Computed values

1. F-terminated Si(100)-(2×1), one F per dimer atom, etch step (*Si)2(*SiF)Si• + PF5(g) → (*Si)2(*SiF)SiF + PF4(g) (the dangling bond taking F from PF5), cell area 1.18 nm²: rev-vdW-DF2//r2SCAN+rVV10 (remark: not checked against measurements) reaction energy from the separated reactants to the separated products -0.27 eV
2. fluorosilicate glass (SiOF) with 7% F (modelled as Si36F8O68), reaction Si-O + H2O → Si-OH + H-O of one molecule with one Si-O bond, lowest found in a search over such bonds: r2SCAN on r2SCAN+rVV10 geometries (remark: the same calculation in r2SCAN+rVV10 missed its lab check on reaction energies; the glass is a bond-switching model) product-state energy with the free molecule plus empty glass as the zero of energy (negative = more stable) -0.28 eV
3. *CH3NH → *CH2NH + *H on t-WSi2(112) (tetragonal phase, Si-terminated): optB88-vdW//rev-vdW-DF2 (remark: not checked against measurements) reaction energy with each species adsorbed separately 0.21 eV
4. formation of MoO(NH2)Cl3* and H* from MoO(NH3)Cl3* on the Mo/N-terminated β-Mo2N(001) slab: r2SCAN+rVV10//rev-vdW-DF2 (remark: this method puts whole depositions too far uphill) reaction energy with each species adsorbed separately -0.13 eV
5. bare TiN(100) surface, reaction RuCp2 → Ru(C5H5)* + C5H5* (dissociative adsorption), surface supercell of 1.16 nm²: RPBE//r2SCAN+rVV10 (remark: not checked against measurements) reaction energy from separated reactants to product 2.08 eV, reaction energy at the most stable site found, from separated reactants to product 0.31 eV
6. elementary step *Al(N(CH3)2)Br → *Al(N(CH3)2) + *Br on the Al termination of Al3Ti(110): rev-vdW-DF2 (remark: this method puts whole depositions too far uphill) reaction energy with each species adsorbed separately 0.84 eV
7. reaction Cu(iPr-amd)* + H* → Cu* + HiPr-amd* on Al-terminated θ-CuAl2(001), HiPr-amd: N,N'-diisopropylacetamidine, iPr-amd: N,N'-diisopropylacetamidinate: RPBE//rev-vdW-DF2 (remark: this method puts whole depositions too far uphill; the surface itself rearranges) reaction energy with each species adsorbed separately 0.60 eV
8. AlH3Cl(ads) → AlH2Cl(ads) + H(ads) on CoAl(110) with mixed Al/Co termination: rev-vdW-DF2 (remark: this method puts whole depositions too far uphill) reaction energy with each species adsorbed separately -0.84 eV